DFT results

## Zn2Ba2Sb2O [P6_3/mmc, No. 194]
r2SCAN+rVV10 results
distance to the next valence band: 0.00 eV

## C12H4O2S5 [P-1, No. 2]
r2SCAN+rVV10 results
distance to the next valence band: 0.77 eV

## Sr3H5Br [Cmcm, No. 63]
r2SCAN results
distance to the next valence band: 0.61 eV

## C6H5BrN2 [P2_1/c, No. 14]
r2SCAN+rVV10 results
distance to the next valence band: 0.00 eV

## In2S5 [Cc]
r2SCAN+rVV10 results
distance to the next valence band: 0.00 eV

## ZnSn2O2(PO4)2 [Fdd2]
r2SCAN results
distance to the next valence band: 0.00 eV

## ZnCaP14 [Pnma, No. 62]
r2SCAN results
distance to the next valence band: 0.01 eV

## rubidium hexafluorobismuthate (RbBiF6) [P4_2/mcm, No. 132]
r2SCAN results
distance to the next valence band: 0.00 eV

## orthorhombic silver rhodanide
r2SCAN results
distance to the next valence band: 0.00 eV

## InZnON [Pmc2_1, No. 26]
r2SCAN results
distance to the next valence band: 0.03 eV

## AuLaBaO3 [Cmcm, No. 63]
r2SCAN results
distance to the next valence band: 0.04 eV

## Rb3PrAc2S6 [C2/m]
r2SCAN+rVV10 results
distance to the next valence band: 0.00 eV

## BiAcOSe2 [P4/nmm, No. 129]
r2SCAN+rVV10 results
distance to the next valence band: 0.00 eV

## InZnBiF6 [P312, No. 149]
r2SCAN results
distance to the next valence band: 1.36 eV

## Rb2TiSe2S [P-1]
r2SCAN+rVV10 results
distance to the next valence band: 0.03 eV

## ZrCeBa2S6 [P2_1/c, No. 14]
r2SCAN+rVV10 results
distance to the next valence band: 0.00 eV